Calculated properties

Calculations on CuMnPt2O6 in Cmmm (temperature: 300) with Boltzmann equation in r2SCAN+U yield a mean fractional linewidth ⟨Γ/ω⟩ at T = 300 K from the r2SCAN+U phonon Boltzmann equation of 1.69 % and a wave-like tunneling fraction of the lattice thermal conductivity at 300 K from the Boltzmann transport equation with r2SCAN+U of 1.06 %.

With r2SCAN+U, we obtain for ErBiV2W2O12 in P21 a bulk modulus B_0 of 164 GPa.

Calculations on half-Heusler HfOsTe with r2SCAN+rVV10 yield a shear modulus of 74 GPa and an elastic modulus of 193 GPa.

Calculations on CaLu4Hf3N8 in R-3m with r2SCAN yield a width of the transparency window above the lowest plasmon of 0.66 eV, an energy width of the hyperbolic regime of 0.00 eV, a chroma of 28, a CIELAB lightness of 35, a color coordinate a* of -3 and a CIE 1976 colour parameter b* of -28.

With r2SCAN, we obtain for Ti4GaC3 MAX phase (spin-orbit: if heavy) a ρ(300 K) for 8 nm × 8 nm wire (r2SCAN, SOC-corrected where applicable) of 30.2 μΩ cm.

With PBEsol, we obtain for the (111) BiSF surface in P4/nmm a surface energy σ of 0.40 J m⁻².

With HSE06, we obtain for HgGa2GeP4 in Pmn2_1 a cell volume per atom of 21.3 Å³/atom.

With r2SCAN, we obtain for NaNbO2 in P-6m2 a theoretical band-gap energy of 1.60 eV.